HSEsol predicts that the Ca_Ga defect in beta-Ga2O3 [C2/m, No. 12] (ground-state structure at each charge state q) (remark: not checked against measurements) has a relaxation volume in charge state +1 with the Fermi level at the valence band maximum of 10.6 Å³ and a relaxation volume at charge +1, Fermi level at the bottom of the conduction band of 17.7 Å³.